Simulation summary

- In3AlAs3Sb [Pmm2], neutral Sb vacancy, 32-atom cell, from the pure elements: PBEsol E_f 2.75 eV
- tetragonal ordered ZnSn₀.₅Ge₀.₅P₂ [No. 82]: HSE12s computed band gap 2.00 eV
- trigonal Ga₂AlAs₃ [No. 157]: PBEsol computed band gap 0.65 eV
- TaRuO4 [I41md], (110) surface, 7.2 Å film: PBEsol WF 6.21 eV
- tetragonal Zr₄N₃ [No. 139]: LDA average DOS within approximately ±0.4 eV of the Fermi level 0.487 states/eV per atom
- monoclinic GeSe [No. 12]: rVV10 isotropic shear modulus μ (Hill approximation) 19.70 GPa, VRH-averaged elastic modulus E 48.93 GPa, νH 0.242
- Pd6AuAg [P4/mmm], neutral Pd vacancy (next to 4 Ag and 8 Pd), 32-atom cell, from the pure elements: r²SCAN+SOC (remark: doubtful: it includes the strain energy of another functional's geometry) E_f 1.22 eV
- tetragonal TiV [No. 129], zirconium incorporated on the titanium sublattice (Zr_{Ti}), 1 out of 16: PBEsol average DOS within approximately ±0.4 eV of the Fermi level 1.541 states/eV per atom
- rhombohedral YScN₂ (101̄0) surface [No. 166], slab thickness = 6.7 Å: TASK electron affinity χ 1.84 eV
- monoclinic ordered PbCdSn₂Te₀.₅S₃.₅ [No. 8]: PET-OMat-S (machine-learned potential) bulk modulus K 25 GPa
- monoclinic ordered ZnSnAs₁.₅Sb₀.₅ [No. 5], gold incorporated on the zinc sublattice (Au_{Zn}), 1 out of 8: PET-OMat-S+D3(BJ) (machine-learned potential) substitutional energy 0.81 eV
- orthorhombic MgCd₂Zn₃Te₆ [No. 25], neutral zinc vacancy (V_{Zn}) (site 2 of 3), periodic cell with 24 atoms: AK13 maximum local spin moment 0.277 μB
- Rb2NaAsF6 [Fm-3m], neutral As vacancy, 40-atom cell: PBEsol average outward displacement of the defect's nearest neighbors 0.233 Å, maximum atomic displacement in the host lattice 0.539 Å
- Ba4MgIn [P4/mmm]: OFR2 (remark: doubtful: it includes the strain energy of another functional's geometry) formation energy from the elements -0.21 eV/atom
- orthorhombic ZrSnTe₄ (1 1 0) surface [No. 74], slab thickness = 11.2 Å: r2SCAN computed band gap 0.28 eV
- Rb₄BeP₂, (112̄0) surface slab, film thickness ~9 Å, plane indexed on the ordered lattice: PBEsol lattice parameter a 9.176 Å, cell parameter along the b axis 9.947 Å, avg. NN distance rNN 2.726 Å, thickness excluding van der Waals radii 5.988 Å
- rhombohedral YInSe₂ [No. 160]: HISS computed band gap 1.35 eV
- orthorhombic Rb₂CoNi₂S₄ [No. 69], neutral nickel-on-cobalt antisite defect (Ni_{Co}), periodic cell with 36 atoms: r²SCANh computed largest eigenvalue gap in the neighborhood of the Fermi level 1.585 eV, computed energy gap between occupied and unoccupied states 1.585 eV, total spin magnetic moment of the cell 3 μB, maximum local spin moment 1.098 μB
- rhombohedral TlIn₂WO₃F₃ [No. 146]: r²SCANh computed band gap 2.90 eV
- orthorhombic EuZn₂ [No. 74]: HSE06 computed band gap 0.00 eV
- Zr2Ti2Se5Te3 [P1], neutral Ti vacancy, 36-atom cell: HSE12s average DOS within approximately ±0.4 eV of the Fermi level 0.228 states/eV per atom
- rhombohedral Hf₃NbN₄ [No. 166]: PET-OMat-S (machine-learned potential) C44 178.2 GPa, νH 0.283, aggregate compressional wave velocity VP 5.942 km s⁻¹, S-wave velocity of the polycrystalline material 3.268 km s⁻¹, elastic Debye temperature θD 480.5 K
- cubic KVCl₆ (1 1 0) surface [No. 216], slab thickness = 6.8 Å: HISS ionization potential 8.60 eV
- monoclinic Mg₂YGa₄ (0 0 1) surface [No. 15], slab thickness = 14.4 Å: PBEsol WF 3.91 eV